## CoPtSn8 (C222, #21)
N12 results
volume per atom: 22.3 A^3/atom

## YAu2Ga2 (I4/mmm, #139)
TASK results
average DOS within approximately ±0.4 eV of the Fermi level: 0.397 states/eV per atom

## Cd7Se6Te (I-4m2, #119)
r2SCAN meta-GGA results
a-axis lattice constant: 4.389 angstrom
lattice constant c: 43.17 angstrom

## Na3H2I (Immm), (010) surface, 9.4 Å film
HISS results
calculated direct gap Eg,dir: 4.982 eV